At the r2SCAN level, a SrAuIn2(170) slab in Cmcm shows a specific surface energy of 0.69 J/m2.